Simulation summary

r²SCAN+rVV10 run on KTlTeSe4 (space group Cm) finished: DOS-weighted average of E − E_VBM over occupied Te 5s states = -10.77 eV, Te 5p electron count per atom (filled states) = 3.7, DOS-weighted average of E − E_VBM over occupied Te 5p states = -2.92 eV, Se 4p electron count per atom (filled states) = 4.4, DOS-weighted average of E − E_VBM over occupied Se 4p states = -2.71 eV
DFT (r2SCAN) run on CaTiNbIr2 intermetallic (space group I-4m2, No. 119) finished: average Bader volume of Ca = 13.8 Å³, average Bader volume of Ti = 11.0 Å³, average Bader volume of Nb = 15.9 Å³, average Bader volume of Ir = 29.7 Å³